Simulation summary

At the r²SCAN level, interstitial H in amorphous In-Ta oxide (In:Ta = 5:1) (remark: a learned potential made the glass; not checked against measurements; leaves out levels buried in the valence band; some of its traps are shallow in r2SCAN, and may ionise in a larger cell) shows a standard deviation of the filled Kohn-Sham defect-level position over sites, q = -1, as OH beside two trapped electrons of 0.20 eV.